Computed values

monoclinic TaFeTe$_3$ (P2$_1$/m), Fe–Ta antisite pair, charge: 0; r2SCAN+rVV10; ΔE for site exchange of a nearby atom pair: 1.59 eV
monoclinic BaSi$_7$N$_{10}$ (Pc), v$_{N}$ center, site 2a at 0.22 0.16 0.34; r2SCAN with HSE06 band edges (remark: further charges may be stable); (3+/2+) defect level above the top of the valence band: 0.51 eV; (3+/2+) defect level below the bottom of the conduction band: 4.77 eV; (2+/1+) defect level above the top of the valence band: 0.52 eV; (2+/1+) defect level below the bottom of the conduction band: 4.76 eV; (1+/0) defect level above the top of the valence band: 3.18 eV; (1+/0) defect level below the bottom of the conduction band: 2.10 eV
monoclinic HfO2 (P21/c), Y on Hf's site next to Y on Hf's site; HSE; (0/1−) defect level above the top of the valence band: 0.67 eV; (0/1−) defect level below the bottom of the conduction band: 5.02 eV; (1−/2−) defect level above the top of the valence band: 0.79 eV; (1−/2−) defect level below the bottom of the conduction band: 4.89 eV
α-quartz SiO2 (P3221), Mg on Si's site next to interstitial Li; HSE (remark: the host may rearrange around Mg_Si–Li_i(+2)); total spin moment for q = +2: 1 μ_B
K4Fe2O5 (P21/c), (011) surface, ending in O over K; r2SCAN+U; surface energy σ: 0.68 J/m2
tetragonal InMg$_2$AgS$_4$ (I$\bar{4}$2m), v$_{Mg}$ center; r2SCAN with HSE06 band edges (remark: further charges may be stable); luminescence band width at 300 K for capture of an electron by the defect with charge -1: 0.33 eV
monoclinic ZrO$_2$ (P2$_1$/c), Y$_{Zr}$–Y$_{Zr}$ complex; PBE0; (0/2−) defect level above the top of the valence band: 1.52 eV
orthorhombic OsBr$_4$ (Pbca), (001) facet, top layer 2 Br, then Os; r2SCAN+rVV10; surface energy σ: 0.15 J/m2
β-Ga2O3 (C2/m), vacancy of Ga next to interstitial H; r²SCAN (remark: the host may rearrange around v_Ga–H_i(+1); v_Ga–H_i can rearrange into a lower defect); metastable (1+/0) defect level above the top of the valence band: 0.73 eV
BaAg2GeS4 (I-42m), (001) surface, ending in half a plane of Ag over 2 S, from the bulk band edges; HSE; CBM depth below vacuum: 3.74 eV
ZnTi$_{0.875}$Ge$_{0.125}$O$_3$ (R$\bar{3}$), chemically disordered alloy; HSE; energy of the lowest conduction band near the k-point (0.3, −0.13, 0.26) above the valence-band top: 4.99 eV; energy of the lowest conduction band near the k-point (0.13, 0.11, 0.35) above the valence-band top: 5.00 eV; E$_g$ to the CB edge at Γ: 5.08 eV
beta-GeSe$_2$, (001) facet, top layer 3 Se, then 2 Se; r2SCAN+rVV10; outward relaxation of surface Se atoms relative to the slab center: -0.01 angstrom
monoclinic NdKGeS$_4$ (P2$_1$), (10$\bar{1}$) facet, top layer Nd, then S, from the bulk band edges; r2SCAN+rVV10 (remark: 4f levels left out); CBM depth below vacuum: 2.69 eV
Ta$_5$Si$_{1.5}$Ge$_{1.5}$ (I4/mcm), chemically disordered alloy; r²SCAN; mixing enthalpy ΔH$_{mix}$: 2.4 meV/atom; regular solution parameter Ω: 0.025 eV per shared site; ρ$_{calc}$: 13.58 g cm⁻³; volume in excess of the Vegard's law prediction: 0.0 %
hexagonal La$_2$O$_3$, v$_{La}$–Y$_{La}$ complex; r²SCAN (remark: the host may rearrange around Y_La–v_La(0); the host may rearrange around v_La(0)); binding energy E$_b$ for (Y$_{La}$–v$_{La}$)$^{×}$ from Y$_{La}^{×}$ + v$_{La}^{×}$ (positive = bound): 0.19 eV
tetragonal InAg$_2$BSe$_4$ (I$\bar{4}$), (101) facet, top layer Se, then B, Se and In, from the bulk band edges; r²SCAN; CBM depth below vacuum: 4.80 eV
Tl2Fe3S4 (Ibam), (110) surface, ending in Tl over 2 S; r²SCAN; azimuthally averaged tensile surface stress: -0.1 N/m
YCo3B2 (P6/mmm), (11-20) surface, ending in 2 Co over YCoB2 and, on the other side, ending in YCoB2 over 2 Co; r²SCAN; surface energy averaged over both terminations: 2.84 J/m2; mean tensile surface stress averaged over in-plane directions: -1.8 N/m
triclinic C$_{30}$H$_{28}$CuN$_8$O$_6$S$_2$ (P$\bar{1}$), (1$\bar{1}$1) facet, top layer H (out of C$_2$H$_2$), then H (out of CH), O, half a layer of C$_4$H$_6$, H, C (out of CH), H, H$_2$N, C$_2$H (out of C$_2$H$_2$) and C, from the bulk band edges; HSE; CBM depth below vacuum: 3.65 eV
C4H4CaO6 (C2/c), H vacancy, site 8f at 0.23 0.22 0.89, in equilibrium with the phases into which the crystal would decompose; r2SCAN+rVV10 with HSE06 band edges; E$_{form}$ (E$_F$ at midgap): 1.11 eV
hexagonal Cu$_2$Co$_3$Ho (P6/mmm), (10$\bar{1}$1) facet, top layer half a layer of Co, then Cu; r²SCAN; surface energy σ: 2.02 J/m2
monoclinic BaN$_3$Cl (P2$_1$/m), (001) facet, top layer N, then 2 N, from the bulk band edges; r²SCAN; VBM depth below vacuum: 6.28 eV
Ca2Ti7O16 (R-3), (0001) surface, ending in 3 O over 3 Ti, from the bulk band edges; HSE; CBM depth below vacuum: 4.09 eV
monoclinic WScN$_3$ (P2$_1$/m), W$_{i}$ center; r2SCAN with HSE06 band edges (remark: further charges may be stable); E$_{ZPL}$ (hole capture, initial charge +3): 1.46 eV; Franck–Condon relaxation energy on hole trapping by the +3 charge state: 0.52 eV; average phonon energy for hole capture in charge state +3: 60 meV; lower bound to the Huang-Rhys S factor for hole capture at a centre in charge state +3: 8.6; classical barrier for nonradiative hole capture in charge state +3: 0.44 eV; emission peak energy for radiative hole capture in charge state +3: 0.95 eV
Sr3Ta2O8 (C2/c); r²SCAN; volume: 15.3 Å^3/atom
Cs2MgCl4 (Pnma), (101) surface, ending in 2 Cl over Cs and Cl; r2SCAN+rVV10; outward relaxation of surface Cl atoms relative to the slab center: -0.04 angstrom
Y4C5 (Pbam); r²SCAN; volume: 16.1 Å^3/atom
monoclinic ordered Hf$_{0.5}$Zr$_{0.5}$O$_2$ (Pc), v$_{Zr}$–W$_{Hf}$ complex, an ordered alloy; HSE (remark: a level of W_Hf–v_Zr may be missing); total spin moment for q = 0: 0 μ_B; total spin moment for q = -2: 0 μ_B; total spin moment for q = -3: 1 μ_B; total spin moment for q = -4: 2 μ_B
CdZn3Te4 (P-43m), (210) surface, ending in half a plane of CdZn over Te, from the bulk band edges; r2SCAN+rVV10; CBM depth below vacuum: 3.85 eV
tetragonal In$_3$Ir (P4$_2$/mnm), (001) facet, top layer In, then IrIn; r²SCAN; outward relaxation of surface In atoms relative to the slab center: -0.09 angstrom
Hf$_{0.938}$V$_{0.062}$O$_2$ (P2$_1$/c), chemically disordered alloy; r²SCAN; mixing enthalpy ΔH$_{mix}$: 12.9 meV/atom; regular solution parameter Ω: 0.658 eV per shared site; net spin magnetic moment per atom: 0.02 μB per atom; ρ$_{calc}$: 9.82 g cm⁻³; volume in excess of the Vegard's law prediction: 0.4 %
monoclinic KMnF$_4$·H$_2$O (C2/c), (10$\bar{1}$) facet, top layer H, then HO, from the bulk band edges; HSE; CBM depth below vacuum: 3.61 eV